{"compound": "(100)-oriented Si0.5Ge0.5 with a 2×1 surface whose dimer atoms each carry one H", "system": "etch step (*Ge)2(*GeH)Si(OH) + H2O(g) → (*Ge)(*GeH)Si(OH)2 + *GeH (H2O breaking the Si-Ge back bond), Si site with initial bond lengths Si-O 1.66 Å and Si-Ge 2.39, 2.39, 2.46 Å, breaking the 2.39 Å bond, 1.22 nm² cell", "method": "r²SCAN+rVV10", "remark": "this method missed its lab check on barriers; one random arrangement of the alloy", "E_act (adsorbed reactants → TS) [eV]": 1.42, "relative TS energy (separated reactants = 0) [eV]": 0.89, "back-reaction barrier [eV]": 1.27}
{"compound": "(011) surface of non-polar orthorhombic (Pbcn) Hf0.5Zr0.5O2", "system": "with water at a chemical potential of -1.5 eV from a free molecule's energy at 0 K, lowest termination found", "method": "r²SCAN+rVV10", "remark": "not checked against measurements", "surface energy [J/m²]": 1.94, "water coverage [H2O per nm²]": 0}
{"compound": "hydroxylated monoclinic HfO2(001), with 7.6 bridging OH per nm², after adsorbing 0.9 HCl per nm²", "system": "1.05 nm² cell", "method": "r²SCAN+rVV10", "⟨q_Bader⟩ before modification, surface Hf sites taking up 1 added Cl [e]": 2.69, "mean net atomic charge (Bader) after modification, surface Hf with 1 added Cl neighbors [e]": 2.72, "starting mean length of the surviving Hf–O back bonds at surface Hf to which 1 added Cl will be bonded [Å]": 2.093, "average backbond length to O after the modification for surface Hf bound to 1 of the added Cl (intact backbonds only) [Å]": 2.130}
{"compound": "the gas-phase reaction TiEt2 → TiEt + Et", "method": "a collision-limit estimate on PBE0-D3(BJ)", "remark": "not checked against measurements; a ground state's spin is unsure", "log10 of an upper bound on the high-pressure rate constant in s⁻¹ at 200 °C": -6.2, "log10 of an upper bound on the high-pressure rate constant in s⁻¹ at 300 °C": -1.7, "log10 of an upper bound on the high-pressure rate constant in s⁻¹ at 400 °C": 1.4}